First-principles data

Formula	Case	Theory	Remark	Result
oxidative addition Ni(CO)₃(g) + H₂S(g) → NiH(SH)(CO)₃(g)	-	r2SCAN-D4//ωB97X-D3(BJ)	the same calculation in ωB97M-V missed its lab check on activation energies	ΔH‡(298 K) relative to separated reactants on the singlet surface 83.3 kJ/mol
bimolecular gas-phase exchange SnH(CH₃)₃ + AlH₃ → SnH₂(CH₃)₂ + AlH₂(CH₃)	-	CCSD(T)//ωB97X-D3(BJ)	not checked against measurements; its basis overbinds saddles with such heavy atoms, so the barrier is probably too low	ΔH‡(298 K) relative to separated reactants on the singlet surface 26.3 kJ/mol
the gas-phase protolysis Zn(C2H5)(NH2) + NH3 → Zn(NH2)2 + C2H6	-	PW6B95-D3(BJ)//ωB97X-D3(BJ)	the same calculation in ωB97M-V missed its lab check on activation energies	ΔH‡(298 K) relative to separated reactants on the singlet surface 107.1 kJ/mol
the gas-phase protolysis Ru(Me-amd)2(CO)2 + N2H4 → Ru(Me-amd)(NH2NH)(CO)2 + HMe-amd	HMe-amd: N,N'-dimethylacetamidine, Me-amd: N,N'-dimethylacetamidinate	r2SCAN-D4//ωB97X-D3(BJ)	the same calculation in ωB97M-V missed its lab check on activation energies; the saddle lies below the separated products	ΔH‡(298 K) relative to separated reactants on the singlet surface -37.6 kJ/mol
gas-phase abstraction pathway from Sn(CH₃)₄ + CH₃ to Sn(CH₂)(CH₃)₃ + CH₄	-	CCSD(T)//ωB97X-D3(BJ)	the same calculation in ωB97M-V missed its lab check on activation energies; its basis overbinds saddles with such heavy atoms, so the barrier is probably too low	enthalpy of the doublet transition state relative to the separated reactants at 298 K 53.8 kJ/mol
gas-phase reaction GeCl₃OH + H₂O → GeCl₂(OH)₂ + HCl	-	ωB97M-V//ωB97X-D3(BJ)	this method missed its lab check on activation energies	ΔH‡(298 K) relative to separated reactants on the singlet surface 64.8 kJ/mol
the gas-phase oxidative addition CuI + CH4 → CuH(CH3)I	-	ωB97M-V//ωB97X-D3(BJ)	this method missed its lab check on activation energies	activation enthalpy at 298 K relative to the separated reactants on the triplet surface 366.5 kJ/mol
the gas-phase protolysis Ti(N(CH3)2)3Cp + CH3OH → Ti(N(CH3)2)3(CH3O) + CpH	-	r2SCAN-D4//ωB97X-D3(BJ)	the same calculation in ωB97M-V missed its lab check on activation energies; part of the path wasn't followed, so the barrier may be higher	ΔH‡(298 K) relative to separated reactants on the singlet surface 39.3 kJ/mol
gas-phase reaction WCl₅ + HBr → WBrCl₄ + HCl	-	r2SCAN-D4//ωB97X-D3(BJ)	the same calculation in ωB97M-V missed its lab check on activation energies; the saddle lies below the separated products; strong spin-orbit coupling is left out	enthalpy of the doublet transition state relative to the separated reactants at 298 K -4.6 kJ/mol
gas-phase abstraction pathway from Si(CH₃)₄ + NH₂ to Si(CH₂)(CH₃)₃ + NH₃	-	PW6B95-D3(BJ)//ωB97X-D3(BJ)	the same calculation in ωB97M-V missed its lab check on activation energies	enthalpy of the doublet transition state relative to the separated reactants at 298 K 24.3 kJ/mol
gas-phase protolysis MoHCp(CO)3 + HCl → MoCpCl(CO)3 + H2	-	r2SCAN-D4//ωB97X-D3(BJ)	the same calculation in ωB97M-V missed its lab check on activation energies	ΔH‡(298 K) relative to separated reactants on the singlet surface 134.2 kJ/mol
gas-phase silylation reaction TaI₅ + Si₂Cl₆ → Ta(SiCl₃)I₄ + SiCl₃I	-	r2SCAN-D4//ωB97X-D3(BJ)	not checked against measurements	ΔH‡(298 K) relative to separated reactants on the singlet surface 191.3 kJ/mol
gas-phase reaction GaH₂(CH₃) + H₂ → GaH₃ + CH₄	-	r2SCAN-D4//ωB97X-D3(BJ)	the same calculation in ωB97M-V missed its lab check on activation energies	ΔH‡(298 K) relative to separated reactants on the singlet surface 109.3 kJ/mol
bimolecular gas-phase exchange RuOF₄ + BCl₃ → RuOClF₃ + BCl₂F	-	ωB97M-V//ωB97X-D3(BJ)	not checked against measurements; part of the path wasn't followed, so the barrier may be higher	ΔH‡(298 K) relative to separated reactants on the singlet surface 16.2 kJ/mol
bimolecular gas-phase exchange Al(C₂H₅)(CH₃)Cl + Zn(C₂H₅)₂ → Al(C₂H₅)₂Cl + Zn(C₂H₅)(CH₃)	-	PBE0-D3(BJ)//ωB97X-D3(BJ)	not checked against measurements; the saddle lies below the separated products	ΔH‡(298 K) relative to separated reactants on the singlet surface -61.9 kJ/mol
oxidative addition PtCl₂(CO)₂(g) + HBr(g) → PtHBrCl₂(CO)₂(g)	-	r2SCAN-D4//ωB97X-D3(BJ)	the same calculation in ωB97M-V missed its lab check on activation energies	ΔH‡(298 K) relative to separated reactants on the singlet surface 155.0 kJ/mol